Simulation summary

amorphous mixed oxide of indium, gallium and zinc in the atomic proportions 1:3:6, H atom (neighbours Ga at 1.58 Å (which has 3 O), Zn at 2.02 Å (3 O), Zn at 2.12 Å (4 O); nearest O at 2.38 and 2.72 Å) at an O vacancy holding one H (charge 0; as H on metal; the missing O was bonded to 1 Ga and 3 Zn; nearest metals Ga at 1.8 Å, Zn at 2.0 Å, Zn at 2.0 Å, Zn at 2.6 Å and In at 3.3 Å) by LAK on r2SCAN geometries (remark: not checked against measurements; a learned potential made the glass; this form is never the stable one in HSE06) → one-third of the trace of the ¹H hyperfine tensor 2.4 MHz, ¹H hyperfine coupling tensor principal component (smallest in magnitude) 1.3 MHz, second-strongest principal hyperfine coupling to the hydrogen-1 nucleus 1.5 MHz, ¹H hyperfine interaction along the principal axis of strongest coupling 4.5 MHz
P in place of N at the 180° domain wall on (11-20) in wurtzite AlN, the armchair inversion boundary, charge 0, one defect per 107 Å² of wall, wall moving held flat by LDA on r2SCAN+rVV10 geometries (remark: not checked against measurements) → E_b (wall step through the defect, easier direction) 1.727 eV, activation energy of the single wall step that crosses the defect, taken in the harder direction 1.727 eV, overall activation energy for the domain wall to cross the defect, easier direction 2.115 eV, largest overall uphill energy for the domain wall to get past the defect, harder of the two directions 2.115 eV, ΔE‡ for motion of the undefected domain wall, same area of wall 1.946 eV
sapphire (Al₂O₃), Rh replacing Al (RhAl), M_tot = 2 μ_B at q = +2, M_tot = 1 μ_B at q = +1 by DFT-r2SCAN (remark: this method missed its lab check) → (2+/+) defect level above the top of the valence band 0.01 eV, (2+/+) defect level below the bottom of the conduction band 7.14 eV
non-crystalline SiO₂ with 4.1 surface OH groups per square nanometer, reaction O-[C5H15N2Si]* + Hf(NMe2)4 → O-Hf(NMe2)3* + [C5H15N2Si]NMe2 (Hf(NMe2)4 = tetrakis(dimethylamido)hafnium) at a full inhibitor layer of tris(dimethylamino)(methyl)silane (bound by SiMe(NMe2)3 + H* → SiC5H15N2* + C2H7N; 1.4 per nm²), less one molecule per cell,, lateral cell area 1.45 nm², under 10 Pa of gas by transition-state theory on ωB97M-V//r2SCAN+rVV10 (remark: not checked against measurements; one patch of a glass that a learned potential made; the slab has a lower form; with estimated vibrations) → log10(r_net / s⁻¹) per site at 150 °C, competing reactions neglected -11.5, log10(r_net / s⁻¹) per site at 250 °C, competing reactions neglected -10.4, log10(r_net / s⁻¹) per site at 350 °C, competing reactions neglected -9.5
non-crystalline HfO₂ with 6.7 surface OH groups per square nanometer, reaction O-H* + HfCl4 → O-HfCl3* + HCl at a full inhibitor layer of butylamine (bound by BuNH2 + OH* → C4H10N* + H2O; 4.2 per nm²), less one molecule per cell,, 1.19 nm² supercell by rev-vdW-DF2//r2SCAN+rVV10 (remark: not checked against measurements; an unconfirmed saddle; one patch of a glass that a learned potential made) → saddle-point energy relative to the isolated reactants -0.71 eV, ΔE‡ (from the adsorbed state) 1.00 eV, shift of the transition-state energy by the inhibitor, inhibited less uninhibited surface, each at its best site 0.61 eV
cleavage of fluorine from surface-bound NbF₃, with NbF₂ and F both staying adsorbed, on NbSi₂(101̄2) terminated by silicon by optB88-vdW//rev-vdW-DF2 (remark: the same calculation in rev-vdW-DF2 missed its lab check; the surface itself rearranges; no saddle, as the path falls straight to the products) → proposed-path barrier height above the adsorbed initial state 0.12 eV
IrSn₂ (Fm3̄m) by r2SCAN + Boltzmann transport with electron-phonon scattering (remark: this method missed its lab check) → phonon-limited electrical resistivity at 295 K 14.8 μΩ·cm, carrier mean free path of the electrons at 295 K, as the ρλ product over the electron-phonon resistivity 8.10 nm
CH₂C(N)N(ads) → CH₂CN(ads) + N(ads) on NiSi(111) with mixed Ni/Si termination by harmonic transition-state theory on RPBE//rev-vdW-DF2 → decadic logarithm of the forward rate coefficient in s⁻¹ at 200 °C 0.6, decadic logarithm of the forward rate coefficient in s⁻¹ at 300 °C 3.0, decadic logarithm of the forward rate coefficient in s⁻¹ at 400 °C 4.6, log10 of the site-normalized backward rate constant in s⁻¹ at unit coverages, 300 °C 2.0